Simulation summary

barium sulfide (BaS) (Pm3̄m) by HSE06 => computed min. direct gap 2.51 eV [lab value: BaS (NaCl type, Fm-3m): smallest direct gap = 3.94 eV (single crystal, 2 K, direct gap at X point)]
CsCrWCl₆ (Cm) by HSE06 => computed min. direct gap 2.74 eV, D_calc 3.21 g/cm³
Sr3CaO4 (Pm-3m) by HSE06 => computed min. direct gap 4.86 eV
Ba₄CdS₅ (R3̄m) by HSE06 => computed min. direct gap 3.04 eV
RaCa₂Cl₆ (P3̄1m) by HSE06 => computed min. direct gap 6.89 eV
(SO2)(SOF2) (P1) by r²SCAN+D4 => computed min. direct gap 3.70 eV
CsCuS (Cmcm) by HSE06 => computed min. direct gap 2.90 eV
RbAgBi₂Se₄ (R3̄m) by HSE06 => computed min. direct gap 1.64 eV